Simulation summary

Crystal; Case; Method; Remark; BE(Si 2p3/2) relative to E_vac of the surface prior to adsorption (single-line experimental calibration) [eV]; Si 2p3/2 chemical shift referenced to the substrate's own Si 2p3/2 line [eV]; Initial-state component of the Si 2p3/2 binding energy shift with respect to the substrate line [eV]; Si 2p3/2 XPS shift due to final-state effects, measured from the substrate's own peak [eV]
Si(100)-(2×1), with one OH and one H on each dimer, and every OH on the same side of the row; "surface Si atom (bonded to O and Si, and to 2 O of the adsorbate; 0.3 Å below the adsorbate-free surface's top heavy atom) beside reacted H2O2 (split into 2 × OH (on Si)), coverage 0.85 per nm²"; r2SCAN ΔSCF on r2SCAN+rVV10 geometries; other products may be lower; 106.25; 2.68; 1.20; 1.48